Simulation summary

Compound	Space group	Case	Theory	Remark	Result
beta-N₄Si₃	-	interstitial oxygen adjacent to interstitial oxygen, global-minimum configuration found for each charge state	DD-r2SCAN	the supercell may bias an open shell's anisotropy; not checked against measurements	slope of the formation energy with tensile biaxial strain in the (001) plane (charge -1, Fermi level at the valence band top) -324 meV/%; slope of the formation energy with tensile strain under uniaxial stress along [100] (charge -1, Fermi level at the valence band top, minimum over orientations) -157 meV/%; slope of the formation energy with tensile strain under uniaxial stress along [100] (charge -1, Fermi level at the valence band top, maximum over orientations) -39 meV/%
ferroelectric orthorhombic HfO₂	-	tungsten substituting for hafnium, global-minimum configuration found for each charge state	DD-r2SCAN	the supercell may bias an open shell's anisotropy; not checked against measurements	slope of the formation energy with tensile biaxial strain in the (001) plane (charge 0) 48 meV/%; slope of the formation energy with tensile strain under uniaxial stress along [100] (charge 0) 22 meV/%
InGaZnO4	P2/m	Cr on Ga's site, with its cations ordered, in its lowest form at each charge	DD-r2SCAN	the supercell may bias an open shell's anisotropy; not checked against measurements	slope of the formation energy with tensile biaxial strain in the (001) plane (charge 0) -43 meV/%; slope of the formation energy with tensile strain under uniaxial stress along [100] (charge 0) 19 meV/%
α-Al₂O₃	-	aluminum-site vacancy adjacent to interstitial hydrogen, global-minimum configuration found for each charge state	HSEsol	the supercell may bias an open shell's anisotropy; not checked against measurements	slope of the formation energy with tensile biaxial strain in the (001) plane (charge -1, Fermi level at the valence band top) -123 meV/%; slope of the formation energy with tensile strain under uniaxial stress along [100] (charge -1, Fermi level at the valence band top, minimum over orientations) -51 meV/%; slope of the formation energy with tensile strain under uniaxial stress along [100] (charge -1, Fermi level at the valence band top, maximum over orientations) -29 meV/%
low quartz (O₂Si)	-	silicon-site vacancy adjacent to interstitial lithium, global-minimum configuration found for each charge state	DD-r2SCAN	the supercell may bias an open shell's anisotropy; not checked against measurements	slope of the formation energy with tensile biaxial strain in the (001) plane (charge -2, Fermi level at the valence band top) -90 meV/%; slope of the formation energy with tensile strain under uniaxial stress along [100] (charge -2, Fermi level at the valence band top, minimum over orientations) -71 meV/%; slope of the formation energy with tensile strain under uniaxial stress along [100] (charge -2, Fermi level at the valence band top, maximum over orientations) -12 meV/%
monoclinic O₂Zr	P2₁/c	titanium substituting for zirconium, global-minimum configuration found for each charge state	DFT (r2SCAN)	the supercell may bias an open shell's anisotropy; not checked against measurements	slope of the formation energy with tensile biaxial strain in the (001) plane (charge -2, Fermi level at the valence band top) -68 meV/%; slope of the formation energy with tensile strain under uniaxial stress along [100] (charge -2, Fermi level at the valence band top) -90 meV/%
cubic O₃Y₂	Ia3̄	interstitial oxygen adjacent to interstitial oxygen, global-minimum configuration found for each charge state	DD-r2SCAN	the pair may not be bound; the supercell may bias an open shell's anisotropy; not checked against measurements	slope of the formation energy with tensile biaxial strain in the (001) plane (charge +2, Fermi level at the valence band top, minimum over orientations) -215 meV/%; slope of the formation energy with tensile biaxial strain in the (001) plane (charge +2, Fermi level at the valence band top, maximum over orientations) -155 meV/%; slope of the formation energy with tensile strain under uniaxial stress along [110] (charge +2, Fermi level at the valence band top, minimum over orientations) -152 meV/%; slope of the formation energy with tensile strain under uniaxial stress along [110] (charge +2, Fermi level at the valence band top, maximum over orientations) -20 meV/%
bixbyite In₂O₃	Ia3̄	manganese substituting for indium, global-minimum configuration found for each charge state	DD-r2SCAN	the supercell may bias an open shell's anisotropy; not checked against measurements	slope of the formation energy with tensile biaxial strain in the (001) plane (charge +1, Fermi level at the valence band top) 120 meV/%; slope of the formation energy with tensile strain under uniaxial stress along [110] (charge +1, Fermi level at the valence band top, minimum over orientations) 25 meV/%; slope of the formation energy with tensile strain under uniaxial stress along [110] (charge +1, Fermi level at the valence band top, maximum over orientations) 57 meV/%